At the r2SCAN meta-GGA level, AgAlCu (C2/m) shows a DOS near EF (about ±0.2 eV) of 0.228 states/eV per atom.

According to r2SCAN meta-GGA, Ge3Pd5Ru (Amm2) has an E_f of -0.41 eV per atom.